DFT results

Within r²SCAN, Ga₄P₃As [P222₁] is found to have a unit-cell parameter a of 5.505 Å, a b of 11.01 Å and a c-axis length of 5.504 Å.
A La_Sr center in TaSrNO₂ [I4cm] (1 in 8) was studied in r²SCAN, where its unit-cell parameter a equals 5.606 Å, its c-axis length equals 8.336 Å, its average nearest-neighbor distance at the 8-coordinate dopant site equals 2.657 Å and its volume change per atom equals -0.550 %.
A neutral H interstitial in KScSe2 [R-3m] (28-atom cell, from the pure elements) was studied in optB88-vdW (remark: doubtful: it includes the strain energy of another functional's geometry), where its energy of formation equals 1.73 eV.
Within GGA-PBEsol, IrGeSe [P2₁] (remark: without LO-TO splitting) is found to have a highest optical phonon frequency at Γ of 308 cm⁻¹.
Sr₄Te₃ [R3̄m] was studied in HSE, where its calculated band gap equals 0.00 eV.
GaAcF₆(112̄0) surface [R3̄m] (7.1 Å film) was studied in GAM, where its ionisation energy equals 9.10 eV.
Rh substituting for Ru in RuSn2 [I4/mcm] (1 in 8) was studied in GGA-PBEsol, where its DOS within ~0.4 eV of EF equals 0.615 states/eV per atom.
A neutral C interstitial in V15Rh [Pm-3m] (32-atom cell, V-rich) was studied in PET-OMat-S (machine-learned potential), where its energy of formation equals -0.53 eV.
A V_C[0] center (next to 6 Nb) in GaNbTiC [P3̄m1] (32-atom cell) was studied in r²SCAN, where its average outward relaxation of the first-neighbor shell around the defect equals 0.001 Å and its largest host-atom relaxation distance equals 0.032 Å.
Within rVV10+SOC, orthorhombic UB₂C(001) surface (8.1 Å film) is found to have a DOS within ~0.2 eV of EF of 1.490 states/eV per atom.
A S_N center (site 2 of 2) in MgCN₂ [Pnma] (1 in 16) was studied in r²SCAN, where its ΔE_sub equals 3.29 eV.
In₂Sc₂K₃CsO₈ [C2/m] was studied in GGA-PBEsol, where its directionally averaged hole effective mass (harmonic mean) equals 1.072 m₀ and its K₂ScInO₄–Cs₂ScInO₄ mixing energy (P2/m endmembers as reference) equals 21.02 meV/atom.
Within r²SCAN, PtPdRb₂O₄(010) surface [Amm2] (4.9 Å film) is found to have an average nearest-neighbor distance of 2.141 Å, a slab thickness between the outermost nuclei of 2.936 Å and a minimum atomic pair distance r_min of 1.951 Å.
Within BEEF-vdW, a Zn_In center (8-fold site) in In₅Ru₄La₉ [I4/mmm] (1 in 10) is found to have a DOS within ~0.4 eV of EF of 0.844 states/eV per atom.
The (010) surface of Ge2Si2C [Cm] (5.4 Å film) was studied in GGA-PBEsol, where its electron work function equals 5.03 eV.
Pd₃TiSr₂As₄ [P4̄m2] was studied in HSE, where its DOS within ~0.4 eV of EF equals 0.320 states/eV per atom.